Simulation summary

Crystal & System & Functional & Remark & Result \\
\hline
aqueous-phase scission of the Si-O linkage by HF with H$_3$O⁺ in the Si(OSiH$_3$)(CH$_3$)$_2$-OSiH$_3$ cluster representing a low-κ organosilicate dielectric & direct mechanism with no adduct intermediate, 3 additional explicit waters, preformed etchant complex at 1 mol/L & r2SCAN-D4/SMD//B3LYP-D4 & this method missed its lab check & Gibbs free energy of the reactant complex relative to the separated reactants at 25 °C 30.9 kJ/mol; Gibbs free energy of the transition state (Si–F formation, Si–O cleavage, 3 H transfers) relative to the separated reactants at 25 °C 77.9 kJ/mol; product-complex free energy at 25 °C, referenced to the free reactants 13.7 kJ/mol \\
reaction Ga(OH)$_2$(H$_2$O)-OGa(OH)$_2$(H$_2$O) + CH3COOH (aq, Ga-O cleavage, Ga$_2$O$_3$ cluster model) & with 3 extra explicit water molecules and 1 M etchant, route where the new group first attaches to the metal & r2SCAN-D4/SMD//B3LYP-D4 & this method missed its lab check; includes the metal's uptake of water; the metal may hold too few waters; forms with a further bridge, which can be much lower, were left out & Gibbs free energy of the reactant complex relative to the separated reactants at 25 °C -14.7 kJ/mol; relative Gibbs energy of TS1 (Ga-O bond forming and H transfer, 25 °C, separated reactants taken as zero) -5.8 kJ/mol; G$_{rel}$ of the intermediate after coordination of a new non-water ligand to the metal and before bond cleavage (25 °C, reference: separated reactants) -35.1 kJ/mol; G$_{rel}$(TS2) at 25 °C (Ga–O bond rupture, isolated reactants = 0) 7.6 kJ/mol; product-complex free energy at 25 °C, referenced to the free reactants -12.5 kJ/mol \\